DFT results

Formula  Space group  Functional  Result
AgZr<sub>4</sub>S<sub>8</sub>  R-3m, rhombohedral  DFT (r2SCAN)  EFG V<sub>zz</sub> (Ag) -1.87 ×10²¹ V/m²; Ag quadrupolar asymmetry parameter η<sub>Q</sub> 0.00
Th6Mn23-type Lu<sub>6</sub>Fe<sub>23</sub>  -  DFT (r2SCAN)  EFG V<sub>zz</sub> (Lu) 15.9 ×10²¹ V/m²; Lu quadrupolar asymmetry parameter η<sub>Q</sub> 0.00; magnitude of C<sub>Q</sub>(Lu) 1340 MHz; highest pure quadrupole resonance frequency of lutetium 287 MHz
Y<sub>2</sub>MgIr<sub>5</sub>B<sub>2</sub>  P4/mbm, tetragonal  DFT (r2SCAN)  EFG V<sub>zz</sub> (Y) 9.98 ×10²¹ V/m²; Y quadrupolar asymmetry parameter η<sub>Q</sub> 0.16; EFG V<sub>zz</sub> (Mg) 0.46 ×10²¹ V/m²; Mg quadrupolar asymmetry parameter η<sub>Q</sub> 0.00; magnitude of C<sub>Q</sub>(Mg) 2.20 MHz; highest pure quadrupole resonance frequency of magnesium 0.661 MHz
Sr<sub>3</sub>Fe<sub>2</sub>O<sub>4</sub>Cl<sub>2</sub>  I4/mmm, tetragonal  r²SCAN+U  EFG V<sub>zz</sub> (Fe) 1.15 ×10²¹ V/m²; Fe quadrupolar asymmetry parameter η<sub>Q</sub> 0.00; EFG V<sub>zz</sub> (O) -4.34 ×10²¹ V/m²; O quadrupolar asymmetry parameter η<sub>Q</sub> 0.88; magnitude of C<sub>Q</sub>(O) 2.69 MHz; highest pure quadrupole resonance frequency of oxygen 0.725 MHz
Sc<sub>3</sub>Ni<sub>8</sub>Al  R3m, rhombohedral  DFT (r2SCAN)  EFG V<sub>zz</sub> (Al) -0.06 ×10²¹ V/m²; Al quadrupolar asymmetry parameter η<sub>Q</sub> 0.00; magnitude of C<sub>Q</sub>(Al) 0.199 MHz; highest pure quadrupole resonance frequency of aluminum 0.060 MHz
RuIr<sub>4</sub>Ga<sub>5</sub>  P4/mmm, tetragonal  DFT (r2SCAN)  EFG V<sub>zz</sub> (Ru) 4.50 ×10²¹ V/m²; Ru quadrupolar asymmetry parameter η<sub>Q</sub> 0.00; magnitude of C<sub>Q</sub>(Ru) 50.0 MHz; highest pure quadrupole resonance frequency of ruthenium 15.0 MHz
Mn<sub>2</sub>Pd<sub>4</sub>Pt<sub>3</sub>  C2/m, monoclinic  DFT (r2SCAN)  EFG V<sub>zz</sub> (Mn) -1.05 ×10²¹ V/m²; Mn quadrupolar asymmetry parameter η<sub>Q</sub> 0.94; magnitude of C<sub>Q</sub>(Mn) 8.38 MHz; highest pure quadrupole resonance frequency of manganese 2.24 MHz
Hf3Ni4Bi4  I-42m  DFT (r2SCAN)  EFG V<sub>zz</sub> (Ni) -3.13 ×10²¹ V/m²; Ni quadrupolar asymmetry parameter η<sub>Q</sub> 0.14; magnitude of C<sub>Q</sub>(Ni) 12.3 MHz; highest pure quadrupole resonance frequency of nickel 6.15 MHz